SCAN predicts that A15 Nb3Ir has a mean density of states in a window of roughly ±0.4 eV centred on EF of 0.665 states/eV per atom.
DFT-PBEsol gives AlGaNP in P1, no. 1 (+0.75% [100] uniaxial strain) a theoretical band gap Eg of 0.0 eV.
DFT-PBEsol predicts that LiScNiSi in F-43m has a bulk modulus B of 120 GPa.
HSE03 predicts that LaTaNbRu3 in I4/mmm, no. 139 has a mean atomic volume of 18 Å^3/atom.